crystal	case	method	remark	energy relative to the R3m phase [meV per atom]
2H-silicon carbide	wurtzite starting geometry	revTPSS	doubtful: it includes the strain energy of another functional's geometry	3.43